Computed values

Q: What does PBEsol give for Ga diffusion along the Σ7 (321)[-111] symmetric tilt grain boundary in fcc Al (remark: the same calculation in r2SCAN missed its lab check)?
A: The energy of the segregated solute minus that at its most stable site in bulk Al is -0.21 eV.